Calculated properties

Crystal, Space group, System, Theory, Remark, Result
HfO2, Pca21, "Ti on Hf's site next to interstitial H, in its lowest form at each charge", hybrid DFT (HSE06), not checked against measurements, V_rel (q = 0) -0.2 Å^3
4H-SiC, #186, "C_i-As_Si associate, lowest-energy configuration for each charge state", DFT (r2SCAN), not checked against measurements, "relaxation volume (charge state -1, electron reservoir at the VBM) 14.7 Å^3; relaxation volume at charge -1, Fermi level at the bottom of the conduction band 14.3 Å^3; strain derivative of the defect formation energy, dE_f/dε, for biaxial tension in the (001) plane, q = -1, EF at the VBM -450 meV/%; minimum ∂E_form/∂ε over orientations, uniaxial tension along [100] with lateral relaxation, charge state -1, Fermi level at Ev -269 meV/%; formation energy change per unit tensile strain under [100] uniaxial stress, highest value over orientations, q = -1, EF at the valence band maximum -18 meV/%"